First-principles data

Si(100)-2×1 with the dangling bond of every dimer atom saturated by one H, etch step (*Si)2(*SiH)CH + F2(g) → (*Si)(*SiH)CHF + *SiF (F2 breaking the C-Si back bond; C in place of the reacting Si atom), cell area 1.18 nm² by r2SCAN+rVV10 -> zero-point vibrational energy (ZPVE) contribution to the reaction energy from isolated reactants to product 0.09 eV